In2S3 (space group I41/amd), Zr on In's site, site 16h at 0 0.02 0.67
functional: DD-RSH-CAM
remark: further charges may be stable
(0/+) CTL above the VBM: 2.23 eV
(0/+) CTL below the CBM: 0.02 eV

chalcopyrite CuGaS₂, Mg(Ga)
functional: r2SCAN with HSE06 band edges
(-/0) CTL above the VBM: 0.09 eV
(-/0) CTL below the CBM: 2.05 eV

cubic C (space group Fd-3m, no. 227), Sn(C)-Sn(C) pair
functional: r²SCAN
remark: Sn_C–Sn_C(+1) may not be converged; Sn_C–Sn_C(0) may not be converged
(0/+) CTL above the VBM: 1.69 eV

majindeite (Mg₂Mo₃O₈), Li(Mg), Wyckoff position 2b at (1/3, 2/3, 0)
functional: DD-RSH-CAM
remark: further charges may be stable
(-/0) CTL above the VBM: 1.34 eV
(-/0) CTL below the CBM: 2.31 eV

hexagonal La2O3 (space group P-3m1), N on O's site next to a vacancy of O
functional: HSE06
remark: N_O–v_O(+6) has rearranged away from the named sites; N_O–v_O(+6) may not be converged; a level of N_O–v_O may be missing
(4+/6+) CTL above the VBM: 1.54 eV
(4+/6+) CTL below the CBM: 3.77 eV

monoclinic Zn₃O(SO₄)₂ (space group P2₁/m, no. 11), Cuᵢ
functional: r2SCAN with HSE06 band edges
(+/2+) CTL above the VBM: 2.01 eV
(+/2+) CTL below the CBM: 3.61 eV
(-/+) CTL above the VBM: 4.25 eV
(-/+) CTL below the CBM: 1.36 eV

Ca5Ga2Sb6 (space group Pbam), Ga vacancy
functional: HSE06
(0/+) CTL above the VBM: 0.36 eV
(0/+) CTL below the CBM: 0.01 eV

rhombohedral SbI3 (space group R-3), Al on Sb's site
functional: r2SCAN+rVV10 with HSE06 band edges
remark: further charges may be stable
(-/0) CTL above the VBM: 2.33 eV
(-/0) CTL below the CBM: 0.28 eV
(2-/-) CTL above the VBM: 2.48 eV
(2-/-) CTL below the CBM: 0.13 eV

4H-SiC (space group P6₃mc, no. 186), Ge(Si)-Vac(Si) pair
functional: r²SCAN
remark: Ge_Si–v_Si(-4) may not be converged; Ge_Si–v_Si can rearrange into a lower defect; at or just beyond a band edge in HSE06
(4-/3-) CTL above the VBM: 2.80 eV

monoclinic YSc₃Se₆ (space group P2₁/m, no. 11), Br(Se), at (0.45, 0.25, 0.11) on a 2e lattice site
functional: r2SCAN with HSE06 band edges
(0/+) CTL above the VBM: 1.14 eV
(0/+) CTL below the CBM: 0.03 eV

trigonal Fr₃Lu(PO₄)₂ (space group P-3m1, no. 164), Mg(Lu)
functional: r2SCAN with HSE06 band edges
remark: further charges may be stable
(-/0) CTL above the VBM: 1.67 eV
(-/0) CTL below the CBM: 4.41 eV

anorthite (CaAl₂Si₂O₈) (space group P-1, no. 2), Hᵢ
functional: r2SCAN with HSE06 band edges
(-/+) CTL above the VBM: 4.60 eV
(-/+) CTL below the CBM: 2.12 eV

AgMg2InSe4 (space group I-42m), N on Se's site
functional: r2SCAN+rVV10 with HSE06 band edges
remark: further charges may be stable
(-/0) CTL above the VBM: 0.65 eV
(-/0) CTL below the CBM: 1.57 eV

orthorhombic Cu₂MgSiSe₂S₂ (space group Fmm2, no. 42), Hᵢ
functional: HSE06
(-/+) CTL above the VBM: 1.02 eV
(-/+) CTL below the CBM: 1.39 eV

trigonal Li₄P₂S₆ (space group P-3m1, no. 164), Vac(Li), 6h position, fractional coordinates 0.33, 0, 0.5
functional: r2SCAN with HSE06 band edges
remark: further charges may be stable
(-/0) CTL above the VBM: 0.58 eV
(-/0) CTL below the CBM: 3.15 eV

anatase TiO2 (space group I41/amd), N on O's site next to N on O's site
functional: r²SCAN
remark: N_O–N_O(+6) may not be converged; a level of N_O–N_O may be missing
(4+/6+) CTL above the VBM: 0.40 eV